- rhombohedral Cu₃AgGe₄P₄S₄ [#160]: hybrid DFT (HSE06) m_e* 0.11 mₑ
- tetragonal lanthanum zirconium silicide (LaZrSi) [#129], Ta atom occupying a Zr lattice site (Ta_Zr), site fraction 1/8: PET-OMat-S (machine-learned potential) substitutional energy 0.42 eV
- monoclinic MoReS₂Te₂ [#8]: r2SCAN+D3(BJ) N(E) within ~0.4 eV of E_F 0.234 states/eV per atom
- hexagonal cobalt silicide (Co₃Si) [#194], Cu atom occupying a Co lattice site (Cu_Co), site fraction 1/18: DFT (r2SCAN) a 4.910 Å, c 3.920 Å, mean dopant–neighbour distance over the 12 closest atoms 2.454 Å, per-atom volume change ΔV/V_0 0.683 %
- cubic cobalt iron silicide (Co₂FeSi) [#225], W atom occupying a Fe lattice site (W_Fe), site fraction 1/8: SevenNet-l3i5 (machine-learned potential) substitutional energy 0.93 eV
- tetragonal hafnium iron germanide (HfFe₄Ge₂) [#136], (100) slab, 10.4 Å thick film: HSE12s calculated energy gap 0.00 eV
- Sr4SbAsBr2 [I-4m2]: hybrid DFT (HSE06) G_Hill 16.98 GPa, Young's modulus (Voigt–Reuss–Hill average) 41.84 GPa, ΔH_mix relative to Sr₂SbBr (I41/amd) and Sr₂AsBr (I41/amd) 6.888 meV atom⁻¹, Poisson's ratio (Hill) 0.232, v_L (polycrystal) 3.409 km/s, aggregate shear-wave velocity V_S 2.014 km/s
- orthorhombic Zr₅TaCoGa₂ intermetallic [#40], far configuration: DFT (r2SCAN) shortest Ta–Ta distance 4.676 Å
- triclinic titanium oxide (Ti₅O₉) [#2], La atom occupying a Ti lattice site (La_Ti) (site 6 of 6), site fraction 1/10: MGGAC N(E) within ~0.4 eV of E_F 0.385 states/eV per atom, spin polarisation near the Fermi level 61.03 %, M_tot per cell 2.985 μ_B, largest local magnetic moment (spin contribution) 0.528 μ_B
- hexagonal Hf₃Zr₃In intermetallic [#176], Ge atom occupying an In lattice site (Ge_In), site fraction 1/4: DFT (PBEsol) N(E) within ~0.4 eV of E_F 1.000 states/eV per atom
- tetragonal Cs₂GeCl₄Br₂ [#139]: DFT (PBEsol) mean atomic volume 30.7 Å3/atom
- Pd8Au3, (100) film, about 8 Å thick ({510} on the underlying cubic axes), with Ag for the outermost Pd: hybrid DFT (HSE06) calculated energy gap 0.00 eV
- monoclinic Pd₄GeSi₃ [#6], Sn atom occupying a Si lattice site (Sn_Si) (site 3 of 3), site fraction 1/12: hybrid DFT (HSE06) N(E) within ~0.4 eV of E_F 0.226 states/eV per atom
- monoclinic ZrSnS₃Se [#8], nanosheet, 2-layer stack: rVV10 (remark: doubtful: the smearing may have much effect on the result) E_vac − E_VBM 6.39 eV
- cobalt selenide (CoSe₂), film with its surfaces parallel to the (001) planes, ≈10 Å thick, Se → S substitution at the outermost Se sites: DFT (PBEsol) N(E) within ~0.2 eV of E_F 0.740 states/eV per atom, spin polarisation near the Fermi level -13.03 %, largest local magnetic moment (spin contribution) 0.453 μ_B
- orthorhombic zirconium cobalt germanide (Zr₃CoGe₂) [#62]: DFT (r2SCAN) mean atomic volume 18.3 Å3/atom
- monoclinic indium gallium aluminum nitride (In₄GaAl₃N₈) [#6], neutral vacant In site (Va_In) (site 3 of 4), 32-atom supercell, referenced to the pure elements: PET-OMat-S (machine-learned potential) energy of formation 5.64 eV
- rhombohedral YNi₂Ga intermetallic [#166], (112̄0) slab, 12.3 Å thick film: r2SCAN-L N(E) within ~0.2 eV of E_F 0.710 states/eV per atom
- orthorhombic CuZn₃Ga intermetallic [#63], (100) slab, 8.6 Å thick film: hybrid DFT (HSE06) (remark: doubtful: it includes the strain energy of another functional's geometry) E_surf 0.76 J m-2
- Cu3PSe4 [Pmn21], Mn substituting for Cu (site 2 of 2), 1 in 12: BLYP calculated highest occupied to lowest unoccupied eigenvalue gap 0.000 eV
- Nb5Si3 [Fmmm], Zn substituting for Nb (site 3 of 3), 1 in 20: DFT (r2SCAN) N(E) within ~0.4 eV of E_F 0.368 states/eV per atom
- hexagonal CrCo₇ intermetallic [#187]: PBEsol+DMFT long-time d-shell moment in the paramagnet (maximum over sites) 0.607 μ_B, maximum instantaneous local moment of a d shell 2.104 μ_B
- rhombohedral Co₃Ag₃Cu intermetallic [#160], (112̄0) slab, 6.7 Å thick film: DFT (LDA) N(E) within ~0.2 eV of E_F 0.831 states/eV per atom, spin polarisation near the Fermi level -63.62 %, largest local magnetic moment (spin contribution) 1.806 μ_B
- WZ GaAs, S atom occupying an As lattice site (S_As), site fraction 1/24: DFT (LDA) (remark: doubtful: it includes the strain energy of another functional's geometry) substitutional energy -0.06 eV